Within GFN1-xTB (tight binding), SiGe (space group Cm) (-0.8% biaxial strain in the (010) plane) is found to have a volume of 22.9 Å³ per atom.